Relaxed structures from a DFT study of these cases:
- a Si vacancy with added 2 H near the interface of SiO2 on the polar faces of 4H-SiC
- a Si vacancy near the interface of SiO2 on the polar faces of 4H-SiC

They can include metastable forms and reference structures, such as a clean host or a free molecule. Learned potentials proposed many of the starting structures, and made any amorphous part.

A periodic cell (C91H10O63Si119), relaxed in r2SCAN:
283
Lattice="11.0972 0 0 -0.4268 11.089 0 -0.8096 0.6209 25.9901" pbc="T T T"
C 4.062 4.633 0.497
C 4.933 1.631 0.638
C 3.175 7.622 0.624
C 7.961 1.038 0.726
C 1.886 2.379 0.748
C 0.973 5.298 0.718
C 6.16 6.86 0.693
C 8.278 9.024 0.693
C 2.319 10.556 0.746
C 10.851 0.108 0.752
C 10.014 3.049 0.775
C 7.033 3.886 0.768
C 9.184 6.063 0.805
C 0.184 8.285 0.792
C 5.304 9.812 0.773
Si 3.626 2.895 1.224
Si 2.755 5.85 1.162
Si 6.596 2.171 1.338
Si 5.739 5.127 1.285
Si 7.855 7.318 1.343
Si 4.88 8.082 1.326
Si 1.897 8.815 1.333
Si 7.034 10.318 1.259
Si 1.46 0.657 1.367
Si 0.606 3.575 1.373
Si 8.738 4.314 1.38
Si -0.225 6.581 1.425
Si 9.984 9.496 1.367
Si 4.034 11.039 1.351
Si 9.633 1.361 1.484
C 2.749 5.838 3.117
C 1.467 0.664 3.248
C 6.593 2.147 3.226
C 3.618 2.894 3.153
C 5.727 5.107 3.186
C 7.875 7.315 3.225
C 4.877 8.068 3.209
C 1.903 8.801 3.222
C 9.999 9.517 3.248
C 7.033 10.308 3.181
C 4.033 11.032 3.231
C 9.601 1.384 3.319
C 0.617 3.604 3.252
C 8.734 4.352 3.253
C -0.223 6.567 3.279
Si 3.183 1.174 3.847
Si 5.307 3.382 3.833
Si 2.338 4.121 3.812
Si 7.436 5.59 3.846
Si 4.447 6.336 3.815
Si 1.495 7.068 3.842
Si 6.59 8.567 3.828
Si 6.169 0.424 3.851
Si 0.209 1.891 3.91
Si 8.297 2.628 3.88
Si 10.444 4.839 3.882
Si 9.58 7.8 3.879
Si 3.605 9.303 3.856
Si 0.617 10.023 3.87
Si 8.725 10.747 3.888
C 6.166 0.412 5.745
C 5.308 3.376 5.735
C 2.339 4.119 5.726
C 7.438 5.591 5.738
C 4.45 6.338 5.72
C 1.49 7.069 5.738
C 6.586 8.561 5.728
C 3.18 1.168 5.751
C 0.198 1.893 5.786
C 8.293 2.626 5.762
C 10.439 4.845 5.762
C 9.581 7.803 5.762
C 3.603 9.299 5.751
C 0.618 10.026 5.765
C 8.721 10.751 5.77
Si 1.478 0.664 6.398
Si 9.576 1.391 6.38
Si 6.581 2.133 6.37
Si 3.608 2.888 6.38
Si 0.635 3.623 6.376
Si 8.723 4.356 6.366
Si 5.725 5.106 6.354
Si 2.758 5.838 6.374
Si -0.22 6.575 6.364
Si 7.861 7.323 6.355
Si 4.88 8.062 6.364
Si 1.902 8.795 6.381
Si 10.007 9.528 6.392
Si 7.011 10.274 6.388
Si 4.033 11.022 6.384
C 8.725 4.352 8.244
C 5.721 5.108 8.239
C -0.217 6.579 8.241
C 7.857 7.329 8.232
C 1.473 0.667 8.29
C 9.574 1.389 8.253
C 6.574 2.125 8.253
C 3.607 2.882 8.281
C 0.637 3.624 8.257
C 2.752 5.835 8.271
C 4.879 8.06 8.259
C 1.898 8.795 8.271
C 10.007 9.533 8.276
C 7.009 10.277 8.279
C 4.029 11.018 8.281
Si 6.986 3.854 8.836
Si 9.157 6.11 8.818
Si 7.87 0.917 8.908
Si 4.877 1.648 8.937
Si 1.904 2.397 8.924
Si 10.032 3.103 8.852
Si 4.027 4.605 8.914
Si 1.046 5.342 8.908
Si 6.157 6.828 8.884
Si 3.176 7.561 8.906
Si 0.19 8.299 8.9
Si 8.292 9.045 8.898
Si 5.303 9.781 8.918
Si 2.326 10.519 8.915
Si -0.67 11.262 8.909
C 10.041 3.091 10.721
C 6.976 3.845 10.691
C 9.158 6.112 10.667
C 7.873 0.926 10.812
C 1.9 2.405 10.833
C 4.03 4.606 10.824
C 1.041 5.337 10.82
C 6.153 6.828 10.782
C 3.17 7.56 10.803
C 0.181 8.292 10.794
C 8.292 9.043 10.79
C 5.301 9.778 10.82
C 2.32 10.52 10.806
C -0.676 11.269 10.805
C 4.873 1.646 10.869
Si 8.719 4.356 11.107
Si 1.466 0.67 11.417
Si 5.764 5.091 11.392
Si -0.267 6.557 11.405
Si 7.865 7.31 11.381
Si 4.873 8.054 11.447
Si 1.885 8.793 11.421
Si 10.003 9.538 11.408
Si 7.014 10.266 11.445
Si 9.576 1.417 11.465
Si 6.6 2.155 11.455
Si 3.595 2.897 11.503
Si 0.597 3.618 11.464
Si 2.752 5.84 11.454
Si 4.019 10.991 11.482
C 8.746 4.318 12.835
C 8.057 7.125 13.217
C 1.472 0.674 13.276
C 5.806 5.071 13.274
C -0.284 6.523 13.312
C 4.8 8.022 13.34
C 1.853 8.793 13.301
C 10.014 9.556 13.284
C 7.063 10.424 13.271
C 9.588 1.445 13.45
C 6.61 2.171 13.395
C 0.561 3.62 13.422
C 2.768 5.843 13.36
C 4.009 10.971 13.407
C 3.575 2.916 13.47
H 5.787 8.336 13.692
Si 7.615 5.416 13.836
Si 8.349 2.857 13.902
Si 10.193 4.788 13.868
Si 4.534 6.293 13.924
Si 1.421 7.068 13.91
Si 9.599 7.83 13.885
Si 0.608 10.045 13.898
Si 6.159 0.401 13.974
Si 3.159 1.141 13.97
Si 0.225 1.869 14.008
Si 5.336 3.407 13.972
Si 3.527 9.208 14.026
Si 8.716 10.75 13.957
Si 2.239 4.191 14.052
C 8.708 4.389 15.161
H 1.27 7.142 15.359
O 9.556 7.933 15.513
O 0.669 10.21 15.548
O 6.068 0.388 15.6
O 2.961 1.021 15.605
O 5.512 3.624 15.602
O 4.781 6.164 15.554
O 8.713 10.493 15.593
O 0.436 1.658 15.671
O 1.997 4.487 15.672
O 3.355 8.946 15.66
O 7.076 8.412 16.026
H 6.355 9.045 15.993
Si 1.536 0.542 16.238
H 8.681 4.434 16.247
Si 8.58 9.005 16.249
Si 5.191 4.92 16.523
H 10.412 1.76 17.097
Si 2.413 5.137 17.108
O 2.478 6.755 17.115
Si 3.116 8.251 17.126
Si 6.228 0.77 17.151
O 7.455 1.806 17.31
O 3.891 4.564 17.419
O 6.286 5.285 17.649
O 4.89 1.48 17.741
O 4.59 8.204 17.792
O 9.001 9.002 17.799
O 1.233 11.499 17.839
O 6.096 10.433 17.884
O 10.019 1.533 17.953
O 2.124 9.108 18.079
O 1.512 4.586 18.335
Si 8.614 2.165 18.384
O 8.738 3.786 18.518
O 8.994 6.493 18.708
Si 5.63 9.08 18.66
Si 8.489 8.015 18.973
O 6.873 8.129 19.044
Si 1.502 10.324 18.953
Si 4.571 2.228 19.151
Si 5.9 5.052 19.247
O 3.007 2.606 19.297
O 5.502 3.498 19.422
Si 8.723 5.09 19.484
Si 1.894 3.71 19.66
H 4.853 5.956 19.715
O 0.1 10.017 19.685
O 8.166 1.46 19.773
O 4.894 9.55 20.004
O 7.245 5.251 20.127
O 0.54 3.001 20.201
O 2.54 10.673 20.169
O 5.004 1.163 20.28
O 9.106 8.555 20.355
O 9.813 4.873 20.65
Si 4.089 10.769 20.674
O 2.442 4.666 20.88
Si -0.97 9.7 20.854
Si 8.679 1.172 21.275
Si -0.505 3.607 21.297
O 9.266 10.994 21.309
O 9.532 2.48 21.727
O 1.055 6.714 21.755
O -0.189 9.062 22.124
O 7.363 0.938 22.211
Si 1.657 5.262 22.175
O 4.531 10.681 22.229
O 0.42 4.227 22.499
Si 0.205 7.647 22.771
Si 5.636 11.533 23.071
O 9.969 6.807 23.2
O 2.54 5.526 23.505
O 5.234 1.582 23.832
O 8.835 4.462 24.09
O 1.149 7.896 24.068
O 4.1 3.701 24.215
O 9.768 2.033 24.31
O 5.088 5.987 24.307
O 3.942 8.18 24.265
O 6.68 8.247 24.271
O 2.384 10.107 24.324
O 8.714 10.374 24.325
O 6.169 10.658 24.307
O 0.002 11.243 24.323
O 2.631 1.575 24.355
Si 9.592 5.879 24.463
Si 3.682 5.179 24.603
Si 4.078 2.205 24.744
Si 5.327 7.511 24.815
Si 2.448 8.556 24.768
Si 7.322 9.669 24.83
Si 1.502 11.315 24.894
Si 9.635 11.626 24.879
Si 8.8 3.124 25.037
O 7.448 2.141 25.317
O -0.094 5.658 25.278
O 8.548 6.764 25.346
H 0.995 3.011 25.642
H 6.255 4.495 25.663
H -0.645 8.86 25.687
H 4.462 10.442 25.67

A periodic cell (C91H10O63Si119), relaxed in r2SCAN:
283
Lattice="11.0972 0 0 -0.4268 11.089 0 -0.8096 0.6209 25.9901" pbc="T T T"
C 4.061 4.632 0.499
C 4.931 1.63 0.638
C 3.171 7.623 0.624
C 7.959 1.039 0.728
C 0.97 5.298 0.719
C 6.157 6.86 0.695
C 8.275 9.024 0.695
C 2.316 10.557 0.749
C 10.849 0.108 0.756
C 1.884 2.379 0.75
C 10.011 3.048 0.777
C 7.031 3.886 0.771
C 9.182 6.063 0.808
C 0.182 8.286 0.795
C 5.302 9.812 0.775
Si 3.625 2.894 1.222
Si 2.753 5.85 1.16
Si 6.593 2.171 1.339
Si 5.737 5.127 1.286
Si 7.852 7.318 1.344
Si 4.877 8.082 1.325
Si 1.894 8.815 1.333
Si 7.032 10.318 1.26
Si 1.458 0.657 1.369
Si 0.603 3.575 1.373
Si 8.736 4.314 1.382
Si -0.227 6.582 1.426
Si 9.981 9.496 1.368
Si 4.032 11.039 1.351
Si 9.631 1.361 1.485
C 2.748 5.839 3.119
C 6.591 2.147 3.229
C 3.617 2.894 3.154
C 5.726 5.108 3.189
C 7.873 7.315 3.228
C 4.876 8.069 3.211
C 1.901 8.802 3.225
C 7.031 10.308 3.184
C 4.032 11.033 3.233
C 1.465 0.665 3.251
C 9.598 1.384 3.322
C 0.615 3.605 3.254
C 8.732 4.352 3.256
C -0.225 6.568 3.281
C 9.996 9.517 3.252
Si 3.181 1.175 3.847
Si 5.306 3.383 3.834
Si 2.337 4.121 3.811
Si 7.435 5.591 3.847
Si 4.446 6.337 3.814
Si 1.493 7.068 3.842
Si 6.589 8.568 3.829
Si 6.168 0.425 3.853
Si 0.207 1.891 3.911
Si 8.295 2.629 3.883
Si 10.442 4.84 3.883
Si 9.579 7.801 3.881
Si 3.603 9.303 3.856
Si 0.614 10.023 3.871
Si 8.723 10.747 3.89
C 6.166 0.414 5.749
C 5.308 3.377 5.738
C 2.338 4.12 5.726
C 7.438 5.592 5.742
C 4.45 6.339 5.721
C 1.488 7.07 5.741
C 6.587 8.562 5.732
C 3.179 1.169 5.753
C 0.196 1.893 5.788
C 8.293 2.628 5.766
C 10.439 4.846 5.765
C 9.58 7.804 5.766
C 3.602 9.301 5.753
C 0.615 10.027 5.768
C 8.719 10.751 5.774
Si 1.476 0.666 6.398
Si 9.575 1.392 6.382
Si 6.581 2.135 6.374
Si 3.608 2.889 6.38
Si 0.635 3.624 6.375
Si 8.724 4.358 6.37
Si 5.725 5.107 6.354
Si 2.757 5.838 6.37
Si -0.222 6.575 6.367
Si 7.861 7.324 6.36
Si 4.88 8.064 6.361
Si 1.9 8.797 6.378
Si 10.004 9.528 6.396
Si 7.011 10.275 6.392
Si 4.032 11.024 6.383
C 8.727 4.355 8.249
C 5.722 5.109 8.241
C -0.22 6.58 8.246
C 7.857 7.331 8.239
C 1.472 0.668 8.29
C 9.573 1.389 8.256
C 6.576 2.127 8.26
C 3.608 2.883 8.283
C 0.639 3.625 8.256
C 2.752 5.835 8.27
C 4.88 8.063 8.26
C 1.895 8.799 8.271
C 10.002 9.533 8.284
C 7.01 10.279 8.287
C 4.028 11.021 8.283
Si 6.989 3.858 8.839
Si 9.157 6.111 8.834
Si 7.871 0.919 8.918
Si 4.878 1.651 8.939
Si 1.904 2.399 8.925
Si 10.035 3.103 8.853
Si 4.029 4.605 8.913
Si 1.044 5.343 8.908
Si 6.16 6.828 8.883
Si 3.173 7.562 8.888
Si 0.188 8.299 8.902
Si 8.288 9.043 8.914
Si 5.303 9.787 8.915
Si 2.325 10.524 8.913
Si -0.671 11.264 8.912
C 10.049 3.088 10.714
C 6.98 3.853 10.692
C 9.152 6.118 10.686
C 7.872 0.926 10.826
C 1.904 2.407 10.833
C 4.033 4.609 10.824
C 1.04 5.338 10.819
C 6.155 6.829 10.785
C 3.15 7.56 10.791
C 0.179 8.294 10.794
C 8.28 9.041 10.816
C 5.298 9.789 10.824
C 2.32 10.525 10.805
C -0.675 11.269 10.805
C 4.875 1.651 10.872
Si 8.73 4.35 11.115
Si 1.462 0.675 11.418
Si 5.764 5.094 11.398
Si 2.752 5.837 11.448
Si -0.266 6.559 11.414
Si 7.87 7.295 11.419
Si 4.877 8.06 11.402
Si 1.879 8.805 11.417
Si 9.999 9.541 11.417
Si 9.582 1.42 11.469
Si 6.602 2.168 11.459
Si 3.596 2.9 11.506
Si 0.599 3.617 11.464
Si 7.011 10.287 11.458
Si 4.012 10.999 11.487
C 8.755 4.301 12.838
C 1.471 0.679 13.275
C 5.826 5.08 13.28
C 2.772 5.861 13.348
C -0.283 6.525 13.316
C 7.952 7.163 13.297
C 4.591 7.972 13.259
C 1.851 8.795 13.293
C 10.002 9.546 13.281
C 7.012 10.399 13.323
C 9.592 1.438 13.447
C 6.614 2.203 13.384
C 0.573 3.622 13.418
C 4.013 10.994 13.413
C 3.584 2.924 13.472
Si 7.663 5.389 13.829
H 7.198 7.751 13.843
H 6.744 9.446 13.793
Si 8.367 2.854 13.9
Si 10.202 4.779 13.87
Si 1.416 7.068 13.914
Si 9.593 7.808 13.908
Si 0.59 10.059 13.91
Si 6.16 0.479 13.987
Si 3.153 1.156 13.98
Si 0.222 1.872 14.01
Si 5.349 3.42 13.98
Si 4.572 6.267 13.955
Si 8.719 10.772 13.988
Si 2.25 4.185 14.062
Si 3.523 9.265 14.078
C 8.732 4.37 15.166
H 1.284 7.142 15.361
O 9.58 7.956 15.516
O 0.679 10.221 15.549
O 6.026 0.513 15.592
O 2.956 1.037 15.609
O 5.517 3.642 15.606
O 4.774 6.166 15.57
O 8.73 10.5 15.594
O 0.435 1.667 15.669
O 2.006 4.493 15.67
O 3.317 8.961 15.673
O 7.014 8.442 15.904
Si 1.532 0.552 16.249
Si 8.455 8.972 16.217
H 8.711 4.415 16.252
Si 5.198 4.926 16.548
H 10.395 1.752 17.097
Si 2.41 5.14 17.118
O 2.459 6.755 17.109
Si 3.1 8.252 17.143
Si 6.233 0.802 17.155
O 7.467 1.835 17.312
O 3.889 4.572 17.427
O 6.291 5.279 17.671
O 4.904 1.523 17.76
O 4.564 8.192 17.794
O 8.972 9.015 17.761
O 1.238 11.509 17.845
O 6.094 10.469 17.866
O 10.03 1.553 17.97
O 2.093 9.105 18.078
O 1.508 4.579 18.337
Si 8.62 2.182 18.393
O 8.748 3.802 18.531
Si 5.65 9.084 18.585
O 9.006 6.503 18.706
Si 8.483 8.031 18.931
O 6.866 8.117 19.011
Si 1.501 10.33 18.96
Si 4.577 2.245 19.178
O 3.007 2.61 19.312
Si 5.907 5.072 19.275
O 5.487 3.526 19.471
Si 8.732 5.111 19.491
Si 1.891 3.71 19.669
H 4.865 5.988 19.73
O 0.101 10.042 19.696
O 8.164 1.478 19.781
O 4.923 9.562 19.95
O 7.258 5.267 20.144
O 0.538 3.004 20.212
O 2.558 10.666 20.16
O 5.005 1.172 20.3
O 9.092 8.573 20.324
Si 4.116 10.756 20.647
O 9.821 4.887 20.66
Si -0.987 9.707 20.843
O 2.437 4.675 20.883
Si 8.677 1.182 21.279
Si -0.508 3.615 21.304
O 9.26 11.002 21.317
O 9.529 2.49 21.738
O 1.054 6.72 21.761
O -0.212 9.061 22.118
O 7.364 0.946 22.22
Si 1.653 5.268 22.179
O 4.555 10.65 22.208
O 0.419 4.232 22.509
Si 0.195 7.654 22.767
Si 5.634 11.522 23.059
O 9.965 6.808 23.204
O 2.538 5.527 23.511
O 5.214 1.562 23.821
O 8.83 4.463 24.095
O 1.14 7.909 24.067
O 4.109 3.7 24.218
O 9.764 2.033 24.317
O 5.088 5.987 24.311
O 3.937 8.178 24.268
O 6.678 8.247 24.275
O 2.39 10.114 24.329
O 8.713 10.371 24.331
O 6.166 10.659 24.309
O 0 11.239 24.328
O 2.618 1.584 24.362
Si 9.589 5.88 24.464
Si 3.683 5.177 24.602
Si 4.075 2.201 24.74
Si 5.324 7.512 24.815
Si 2.443 8.559 24.765
Si 7.318 9.67 24.83
Si 1.5 11.317 24.895
Si 9.632 11.625 24.88
Si 8.795 3.123 25.038
O 7.44 2.144 25.32
O -0.096 5.658 25.282
O 8.548 6.765 25.35
H 0.992 3.011 25.645
H 6.253 4.495 25.667
H -0.648 8.86 25.69
H 4.461 10.444 25.672

A periodic cell (C91H10O63Si119, net moment 2 μB), relaxed in r2SCAN:
283
Lattice="11.0972 0 0 -0.4268 11.089 0 -0.8096 0.6209 25.9901" pbc="T T T"
C 4.06 4.632 0.497
C 4.93 1.631 0.638
C 3.172 7.621 0.624
C 7.959 1.037 0.725
C 1.884 2.377 0.747
C 0.97 5.297 0.717
C 6.158 6.859 0.693
C 8.275 9.022 0.692
C 2.316 10.555 0.746
C 10.849 0.107 0.752
C 10.011 3.047 0.774
C 7.031 3.885 0.767
C 9.181 6.062 0.805
C 0.182 8.284 0.792
C 5.302 9.811 0.772
Si 3.623 2.894 1.224
Si 2.752 5.849 1.162
Si 6.594 2.17 1.338
Si 5.737 5.125 1.285
Si 7.853 7.316 1.343
Si 4.877 8.081 1.326
Si 1.894 8.813 1.333
Si 7.032 10.316 1.26
Si 1.457 0.656 1.367
Si 0.603 3.574 1.372
Si 8.735 4.312 1.38
Si -0.227 6.58 1.425
Si 9.982 9.494 1.366
Si 4.031 11.038 1.351
Si 9.631 1.36 1.484
C 2.747 5.837 3.116
C 1.465 0.663 3.248
C 6.591 2.145 3.225
C 3.616 2.892 3.152
C 5.725 5.106 3.186
C 7.872 7.313 3.225
C 4.875 8.066 3.209
C 1.901 8.8 3.222
C 9.996 9.515 3.248
C 7.03 10.306 3.181
C 4.031 11.03 3.23
C 9.598 1.382 3.319
C 0.615 3.603 3.251
C 8.732 4.35 3.253
C -0.225 6.566 3.278
Si 3.18 1.173 3.846
Si 5.305 3.381 3.832
Si 2.336 4.119 3.811
Si 7.435 5.588 3.846
Si 4.445 6.335 3.814
Si 1.492 7.066 3.841
Si 6.588 8.565 3.828
Si 6.167 0.423 3.851
Si 0.207 1.889 3.91
Si 8.294 2.626 3.88
Si 10.441 4.838 3.882
Si 9.578 7.798 3.879
Si 3.602 9.301 3.855
Si 0.614 10.021 3.87
Si 8.722 10.745 3.888
C 6.164 0.41 5.745
C 5.307 3.374 5.734
C 2.337 4.117 5.723
C 7.437 5.589 5.738
C 4.448 6.336 5.719
C 1.487 7.067 5.738
C 6.585 8.559 5.728
C 3.178 1.166 5.75
C 0.196 1.891 5.785
C 8.292 2.625 5.761
C 10.438 4.843 5.762
C 9.579 7.801 5.762
C 3.601 9.298 5.75
C 0.614 10.025 5.765
C 8.719 10.748 5.769
Si 1.475 0.662 6.397
Si 9.574 1.389 6.379
Si 6.579 2.132 6.369
Si 3.607 2.886 6.379
Si 0.634 3.622 6.374
Si 8.722 4.354 6.367
Si 5.724 5.104 6.353
Si 2.756 5.836 6.372
Si -0.222 6.572 6.366
Si 7.86 7.321 6.357
Si 4.878 8.06 6.362
Si 1.899 8.793 6.38
Si 10.004 9.526 6.393
Si 7.01 10.271 6.388
Si 4.03 11.02 6.382
C 8.725 4.351 8.245
C 5.719 5.106 8.237
C -0.22 6.576 8.243
C 7.856 7.326 8.233
C 1.471 0.664 8.289
C 9.572 1.386 8.251
C 6.573 2.123 8.252
C 3.606 2.88 8.28
C 0.637 3.622 8.254
C 2.75 5.833 8.268
C 4.877 8.059 8.258
C 1.894 8.794 8.269
C 10.002 9.53 8.279
C 7.008 10.275 8.28
C 4.026 11.017 8.28
Si 10.033 3.1 8.849
Si 6.986 3.854 8.836
Si 9.156 6.106 8.828
Si 7.868 0.917 8.906
Si 4.875 1.647 8.935
Si 1.902 2.395 8.923
Si 4.026 4.604 8.913
Si 1.044 5.34 8.908
Si 6.157 6.825 8.883
Si 3.171 7.559 8.899
Si 0.187 8.296 8.902
Si 8.287 9.039 8.904
Si 5.3 9.781 8.912
Si 2.323 10.517 8.913
Si -0.672 11.259 8.909
C 10.046 3.086 10.711
C 6.977 3.845 10.689
C 9.154 6.109 10.677
C 7.872 0.927 10.813
C 1.9 2.402 10.831
C 4.029 4.605 10.822
C 1.04 5.335 10.82
C 6.155 6.825 10.779
C 3.162 7.559 10.793
C 0.178 8.29 10.796
C 8.283 9.035 10.803
C 5.297 9.782 10.816
C 2.317 10.518 10.805
C -0.678 11.264 10.804
C 4.872 1.646 10.868
Si 8.726 4.344 11.109
Si 1.462 0.668 11.415
Si 5.762 5.091 11.392
Si -0.268 6.554 11.408
Si 7.871 7.285 11.396
Si 4.877 8.054 11.427
Si 1.881 8.793 11.421
Si 9.997 9.534 11.411
Si 7.008 10.274 11.427
Si 9.58 1.418 11.459
Si 6.597 2.161 11.454
Si 3.592 2.897 11.502
Si 0.597 3.615 11.46
Si 2.753 5.839 11.453
Si 4.013 10.994 11.48
C 8.742 4.307 12.833
C 1.465 0.671 13.275
C 5.813 5.077 13.274
C -0.291 6.524 13.315
C 7.944 7.185 13.28
C 4.682 7.997 13.283
C 1.845 8.796 13.302
C 9.996 9.544 13.287
C 7.051 10.501 13.264
C 9.589 1.444 13.444
C 6.605 2.19 13.392
C 0.562 3.619 13.418
C 2.769 5.846 13.359
C 4.003 10.983 13.408
C 3.573 2.917 13.469
H 7.157 7.826 13.696
Si 7.641 5.397 13.811
Si 8.356 2.858 13.896
Si 10.191 4.778 13.863
Si 4.554 6.288 13.928
Si 1.414 7.063 13.906
Si 9.582 7.801 13.879
Si 0.595 10.042 13.9
Si 6.136 0.45 13.979
Si 3.148 1.147 13.97
Si 0.223 1.872 14.004
Si 5.335 3.42 13.969
Si 3.524 9.229 14.036
Si 8.732 10.767 13.962
Si 2.24 4.191 14.051
C 8.718 4.377 15.161
H 1.27 7.141 15.356
O 9.54 7.933 15.511
O 0.66 10.211 15.55
O 6.057 0.407 15.604
O 2.954 1.021 15.604
O 5.505 3.63 15.602
O 4.793 6.175 15.558
O 8.725 10.509 15.594
O 0.43 1.661 15.668
O 2 4.488 15.671
O 3.354 8.96 15.665
O 7.064 8.473 15.983
H 6.355 9.12 16.033
Si 1.528 0.544 16.237
H 8.697 4.421 16.246
Si 8.582 9.019 16.245
Si 5.194 4.926 16.525
H 10.402 1.774 17.092
Si 2.412 5.143 17.105
O 2.476 6.761 17.11
Si 3.11 8.258 17.127
Si 6.217 0.784 17.157
O 7.445 1.816 17.318
O 3.892 4.576 17.42
O 4.88 1.49 17.748
O 6.288 5.288 17.654
O 4.582 8.21 17.796
O 8.99 9.01 17.796
O 1.226 11.503 17.839
O 10.012 1.542 17.948
O 6.083 10.439 17.878
O 2.116 9.112 18.08
O 1.51 4.595 18.333
Si 8.609 2.172 18.388
O 8.733 3.792 18.529
O 8.988 6.501 18.711
Si 5.621 9.088 18.662
Si 8.482 8.023 18.973
O 6.866 8.136 19.035
Si 1.496 10.329 18.954
Si 4.562 2.238 19.158
O 2.998 2.613 19.299
Si 5.896 5.06 19.25
O 5.494 3.507 19.43
Si 8.717 5.1 19.49
Si 1.887 3.719 19.66
H 4.849 5.966 19.714
O 0.094 10.021 19.686
O 8.165 1.46 19.775
O 4.892 9.561 20.007
O 7.239 5.261 20.132
O 0.53 3.013 20.198
O 2.535 10.678 20.169
O 4.995 1.172 20.286
O 9.095 8.567 20.354
O 9.807 4.886 20.657
Si 4.082 10.777 20.678
O 2.437 4.673 20.88
Si -0.975 9.706 20.857
Si 8.676 1.178 21.278
Si -0.511 3.617 21.299
O 9.267 11.002 21.315
O 9.525 2.49 21.726
O 1.051 6.718 21.756
O -0.196 9.064 22.125
O 7.359 0.941 22.212
Si 1.653 5.268 22.176
O 4.526 10.686 22.232
O 0.417 4.232 22.5
Si 0.199 7.649 22.773
Si 5.634 11.536 23.073
O 9.964 6.808 23.201
O 2.537 5.53 23.506
O 5.233 1.586 23.834
O 8.833 4.46 24.089
O 1.144 7.898 24.069
O 4.092 3.7 24.213
O 9.766 2.032 24.309
O 5.085 5.985 24.307
O 3.938 8.178 24.265
O 6.677 8.247 24.27
O 2.383 10.106 24.324
O 8.711 10.372 24.325
O 6.166 10.657 24.307
O 0 11.24 24.323
O 2.628 1.573 24.354
Si 9.588 5.879 24.464
Si 3.679 5.179 24.603
Si 4.074 2.206 24.745
Si 5.324 7.51 24.815
Si 2.445 8.555 24.768
Si 7.319 9.668 24.83
Si 1.5 11.313 24.894
Si 9.633 11.625 24.878
Si 8.798 3.122 25.036
O 7.447 2.139 25.317
O -0.097 5.658 25.278
O 8.544 6.762 25.346
H 0.992 3.01 25.642
H 6.253 4.494 25.663
H -0.648 8.859 25.687
H 4.459 10.441 25.67
